| Crystal | Symmetry | System | Method | Remark | Result |
|---|---|---|---|---|---|
| the aqueous equilibrium [In(H2O)6]³⁺ + H3SiO4⁻ ⇌ [In(H3SiO4)(H2O)5]²⁺ + H2O | - | ligand, in any protonation state: silicate | ωB97M-V/C-PCM//B3LYP-D4 with no outer waters | the same calculation in ωB97M-V/SMD missed its lab check | decadic logarithm of the complexation constant at 25 °C 28.5 |
| HCN* on Si-terminated NbSi₂(101̄2) | - | - | RPBE//rev-vdW-DF2 | the same calculation in rev-vdW-DF2 missed its lab check | surface binding energy of the adsorbate, Eb (negative if bound) -1.36 eV; E_f [CH₄(g)/NH₃(g)/H₂(g) reference] 1.84 eV |
| underdense amorphous InGaZnO₄ of density 5.24 g/cm³ | - | O atom (bonded to 1 In, 1 Ga and 1 Zn; 3.53 Å from the defect) at an O vacancy holding two H (charge +2; as one H on metal and a hydroxyl; the missing O was bonded to 2 Ga and 2 Zn; nearest metals Ga at 1.8 Å, Ga at 1.9 Å, Zn at 2.6 Å, Zn at 3.4 Å and Zn at 3.6 Å) | LAK on r2SCAN geometries | such values missed their lab check; a learned potential made the glass; includes a lasting rearrangement of the glass | nuclear quadrupole coupling constant C_Q of ¹⁷O 3.97 MHz |
| free-standing Hf₀.₅Zr₀.₅O₂ slab (parent phase: non-polar orthorhombic Pbcn, orientation: (100), cation layers: 6) | - | 2 H₂O adsorbed on each side of the slab per 30 Å² cell, Hf and Zr on alternating planes, indexed to a 4.9 × 5.7 × 5.2 Å bulk cell | PBEsol on r2SCAN+rVV10 geometries | not checked against measurements | energy above the monoclinic bulk (space group P21/c), with H₂O referenced to the free molecule at 0 K 112.3 meV per cation; parent-crystal ΔE vs. bulk monoclinic (P21/c) 146.2 meV per cation |
| pristine (100) surface of TiN | - | tricarbonyl(2,3-dimethylbutadiene)ruthenium adsorbed on a full inhibitor layer of pyridine (bound by pyridine → C5H4N* + ½ H2; 4.5 per nm²), less one molecule per cell,, 1.78 nm² supercell | rev-vdW-DF2//r2SCAN+rVV10 | not checked against measurements; its electronic state is in doubt | molecular ΔE_ads (negative for binding) -0.40 eV |
| LiF(100) surface | - | ligand transfer F* + Al(CH3)3 → CH3* + AlF(CH3)2, which hands CH3 to a top Li atom (originally bonded to 5 F), 1.18 nm² surface cell | r2SCAN+rVV10 | - | ZPE correction to E_ads before reaction 0.01 eV |
| aqueous reaction Si(OH)2(OSiH3)(CH=CH2) + H2O → Si(OH)3(CH=CH2) + SiH3(OH) | - | in pure water, 1 M undissociated molecules, continuum solvation only | PBE0-D3(BJ)/SMD//B3LYP-D4 | checked against only a few measurements | ΔG_rxn at 25 °C 5.9 kJ/mol |
| amorphous HfO₂ with 6.7×10¹⁴ OH/cm² | - | reaction O-HfCl3* + H2O → O-HfCl2(OH)* + HCl (co-reactant's ligand exchange; following O-H* + HfCl4 → O-HfCl3* + HCl; the grafted Hf is bonded to one O and one OH of the surface), 1.19 nm² surface cell | transition-state theory on rev-vdW-DF2//r2SCAN+rVV10 | r2SCAN+rVV10 missed its lab check on barriers; one patch of a glass that a learned potential made; the barrier may be largely the molecule's release from another site; the products lie above the transition state | log rate (base 10, s⁻¹ per free site) with the gas at 1 Torr as the initial state, at 100 °C 1.1; log rate (base 10, s⁻¹ per free site) with the gas at 1 Torr as the initial state, at 200 °C 1.3; log rate (base 10, s⁻¹ per free site) with the gas at 1 Torr as the initial state, at 300 °C 1.5; log rate (base 10, s⁻¹ per free site) with the gas at 1 Torr as the initial state, at 400 °C 1.6; log10 k (s⁻¹) for barrier crossing from the adsorbed state, 100 °C 1.8; log10 k (s⁻¹) for barrier crossing from the adsorbed state, 200 °C 4.0 |
| antipolar orthorhombic (Pbca) HfO₂ doped with 3.12 cat.% Sr, charge-compensated by oxygen vacancies on 1.56% of the O sites | - | epitaxial constraint: polar phase (001), biaxial strain -1%, orientation of lowest energy for this phase, 1 SQS, Hf₃₁SrO₆₃ | HSE06 on r2SCAN+rVV10 geometries | not checked against measurements | highest occupied state relative to that of the polar Pca2_1 film (anion alignment) -0.10 eV; ΔEC relative to the polar Pca21 film (aligned at the anions) 0.32 eV |
| alpha-quartz SiO2 | P3221 | Ga on Si's site next to N on O's site, charge 0, spin 1, about C1 symmetry, nucleus: N with 1 Si at 1.77 Å and 1 Ga at 2.00 Å, part of the defect and with the most spin | DFT-HSE06 | - | isotropic hyperfine parameter A_iso of ¹⁴N 24.4 MHz; ¹⁴N dipolar HFCC A_dip (A∥ = A_iso + 2A_dip) -22.1 MHz; ¹⁴N NQCC -5.02 MHz; quadrupole asymmetry parameter 0.03; spin density integrated over the atom's Voronoi cell 1.819 electrons; PAW-sphere s spin population of the atom 0.041 electrons |
| NaCl-type lanthanum antimonide | - | relaxed using the r2SCAN functional | r2SCAN+SOC + Boltzmann transport with a constant mean free path | the same calculation in r2SCAN missed its lab check; without dispersion, so weakly bound layers or chains may lie too far apart; its Fermi surface is small, so slight doping could change this greatly | Hall carrier density at 295 K from the absolute value of the average Hall coefficient 0.0829 ×10²² cm⁻³; 295 K Hall mobility per nm of MFP 4.08 cm²/(V s) |
| RuH(PF2)2(PF3)2 adsorbed on Ru(0001) | - | - | rev-vdW-DF2 | a bond is so stretched that an adsorbate may be little more than its pieces; some starts fell apart, so it may be short-lived | minimum Ru(ads)-Ru(surf) bond distance 2.75 Å; minimum bond length from adsorbed-species phosphorus to surface ruthenium 2.27 Å; minimum bond length from adsorbed-species hydrogen to surface ruthenium 1.78 Å; d_max(Ru-P) within the adsorbate 2.26 Å; d_max(F-P) within the adsorbate 1.62 Å; Ru–H bond length in the adsorbate 1.81 Å |
| a-InGaZnO (In:Ga:Zn = 5:1:3) | - | O atom (neighbours Ga at 1.86 Å (which has 4 O), In at 2.08 Å (5 O), In at 2.15 Å (6 O); 2.49 Å from the defect) at interstitial H (charge -1; as H on metal; nearest metals In at 1.8 Å, Ga at 2.0 Å, Ga at 2.6 Å, Zn at 2.8 Å and In at 3.4 Å) | LAK ΔSCF on r2SCAN geometries | not checked against measurements; a learned potential made the glass; usually not the lowest form at this charge; without the cell's charged background, about 0.2 eV higher per unit of positive charge | O 1s XPS binding energy shift vs. the mean over O atoms in the defect-free film -0.38 eV |
| amorphous SiO₂ capacitor with Mo(110) electrodes and 1.8 excess O atoms per nm² | - | O atom (bonded to 3 Mo at 2.00 to 2.10 Å; 1.2 Å outside the electrode's outer plane) in a stack | LAK ΔSCF on r2SCAN geometries | atoms' shifts narrowly missed their lab check; one small model of the interface; the stack has a lower, rebuilt form; the shift's zero is unsure by a few tenths of an eV | O 1s core-level shift with respect to the mean binding energy in a-SiO₂ 3–5.5 Å from the metal -2.41 eV |
| the gas-phase ion-pair formation e⁻ + NHEt → CH2=NH⁺ + CH3⁻ + e⁻ | - | parent molecule: ethylaminyl radical | r2SCAN-D4//ωB97X-D3(BJ) | not checked against measurements | thermodynamic threshold (T = 0 K) 10.68 eV |
| bare C54-TiSi2(001) | - | reaction MoCl5 → MoCl4* + Cl* at a full inhibitor layer of trimethoxy(propyl)silane (bound by Si(nPr)(OMe)3 → SiC5H13O2* + CH3O*; 1.3 per nm²), 1.57 nm² cell | rev-vdW-DF2//r2SCAN+rVV10 | not checked against measurements; other bonds change too; the inhibitors move aside, over an unknown barrier; the slab has a lower form | E(adsorbed products) − E(separated reactants) -5.28 eV |